PBEsol+SOC predicts that AgNi2AlO4 (I-42m) has a net magnetization of 0.50 Bohr magnetons per atom. r²SCAN+D3(BJ) gives LaScO<sub>4</sub> (lanthanum scandium oxide) (#8) a cell volume per atom of 12.9 Å^3/atom.